Simulation summary

[LDA] Cr2Te2BrI (No. 25), 2D slab, 2 layers: density of states within about 0.2 eV of the Fermi level = 0.316 states/eV per atom, spin polarisation near the Fermi level = 77.01 %, largest spin moment on one atom = 3.105 μB
[vdW-DF2] Mg2Au4CuSn (No. 166), (10-10) facet, 5.3 Å film (remark: doubtful): density of states within about 0.2 eV of the Fermi level = 0.350 states/eV per atom
[r2SCAN] Sc2PBi (No. 166), (11-20) facet, 5.7 Å film: density of states within about 0.2 eV of the Fermi level = 0.594 states/eV per atom
[r2SCAN-L] BaRhIrSn2 (No. 129): density of states within about 0.2 eV of the Fermi level = 0.743 states/eV per atom